hybrid DFT (HSE06) run on Rb₃AgNa₂Li₂Te₄ in Fmm2 finished: theoretical electronic band gap = 1.72 eV